{"compound": "3C-SiC", "system": "substitutional gold on the silicon site (AuSi), neutral, 3 unpaired electrons", "method": "HSE06 (partly with r²SCAN force constants) + T-matrix and Boltzmann transport", "remark": "the same calculation in r2SCAN missed its lab check; leaves out scattering by the defect's spin or reorientation; from a small supercell, whose images affect the defect strongly", "κL at 300 K with 1 × 10¹⁷ defects/cm³ [W/mK]": 537, "lattice thermal conductivity (LTC) with 1 × 10^18 defects/cm^3 at T = 300 K [W/mK]": 513, "lattice thermal conductivity at 300 K for a defect concentration of 1 × 10¹⁹ cm⁻³ [W/mK]": 404, "κ_latt(300 K) at a defect concentration of 1×10²⁰ cm⁻³ [W/mK]": 176}